DFT results

1. α-cristobalite SiO₂(101) slab bearing 4.9 single silanols (≡Si-OH) per square nanometer of surface, band of the Si-O stretch of OH bonded to Si (2 modes per cell) at the reacting site before the step Mg-O-H* + Hf(NMe2)4 → Mg-O-Hf(NMe2)3* + HNMe2 (earlier: MgCp2 binds at O-H and loses Cp as CpH, then H2O replaces the grafted group's Cp with OH, releasing CpH), 1.6 nm² cell: PBEsol (remark: not checked against measurements; other bonds also changed, which the equation doesn't show; rough, from few k-points) infrared intensity per cell, sum of the two in-plane polarizations 230 km/mol
2. monoclinic HfO2 (space group P21/c), Sn on Hf's site next to interstitial Cu, charge +2, spin 1/2, about C1 symmetry, nucleus: Cu with 4 O at 1.90 to 1.93 Å, 1 Sn at 2.53 Å and 1 Hf at 2.56 Å, part of the defect and with the most spin: PBEsol on HSE06 geometries (remark: not checked against measurements) C_Q(⁶³Cu) 8.84 MHz